Computed values

Formula & Space group & Theory & Remark & Enthalpy of formation [eV per atom] \\
\hline
rhombohedral SnPb14Si & R3m & PET-MAD-S 1.6 (machine-learned potential) & - & 0.22 \\
hexagonal ZrNbGa4 & P6/mmm & r2SCAN+SOC & - & -0.28 \\
trigonal VHf3S7Se & P3m1 & rVV10 & - & -1.42 \\
orthorhombic Pb2Si11C & Imm2 & HSE & doubtful: it includes the strain energy of another functional's geometry & 0.37 \\
monoclinic Y6As5S & C2/m & r2SCAN-L & doubtful: it includes the strain energy of another functional's geometry & -1.84 \\
tetragonal Cr2MoAg12 & I4/m & LDA & doubtful: it includes the strain energy of another functional's geometry & 0.35 \\
FePt6Cu & I4/mmm & MACE-MPA-0 (machine-learned potential) & - & -0.16 \\
rhombohedral HfNbMoS6 & R3 & GGA-PBEsol & not the ground state; doubtful: it includes the strain energy of another functional's geometry & -1.11 \\
Hf5C4N & R-3m & GGA-PBEsol & - & -1.21 \\
rhombohedral Ir2Pt3 & R-3m & GGA-PBEsol & - & 0.01 \\
hexagonal Ba2PtCuSb2 & P-6m2 & LDA & doubtful: it includes the strain energy of another functional's geometry & -0.82 \\
orthorhombic Mo4Al3 & Fmmm & HSE & - & -0.11 \\
Hg2Zn3S2Se3 & Imm2 & PET-OMat-S (machine-learned potential) & - & -0.50 \\
orthorhombic V2Al5Fe & Cmmm & MACE-MPA-0 (machine-learned potential) & - & -0.18 \\
Ga13P2 & R-3m & PET-MAD-S 1.6 (machine-learned potential) & - & 0.01 \\
LiZrRhSi & F-43m & HSE & - & -0.96 \\
rhombohedral SnIn6Te10 & R-3m & r2SCAN+D3(BJ)-ATM & - & -0.36 \\
trigonal Ti4S6SeTe & P3m1 & vdW-DF-cx & doubtful: it includes the strain energy of another functional's geometry & -1.51 \\
IrZrTe4 & P2/m & r²SCAN & doubtful: it includes the strain energy of another functional's geometry & -0.59 \\
NbCoNi2Si5 & Imm2 & GGA-PBEsol & - & -0.48 \\
monoclinic VNbCN & C2/m & mBEEF & doubtful: it includes the strain energy of another functional's geometry & -0.79 \\
cubic ZrRuFeGe & F-43m & MACE-MPA-0 (machine-learned potential) & - & -0.39 \\
tetragonal NpFe2Ge2 & I4/mmm & LDA & - & -0.14 \\
monoclinic Ru4IrRh3Co6 & Pm & SevenNet-l3i5 (machine-learned potential) & - & 0.11 \\